Computed values

According to GGA-PBEsol, hydrogen at the Σ3 (112)[1-10] symmetric tilt grain boundary in fcc copper (one solute atom per 0.63 nm²) (remark: the same calculation in r2SCAN missed its lab check) has a min E_seg vs. interstitial solute in bulk Cu (E_seg < 0: segregation favored) of -0.06 eV.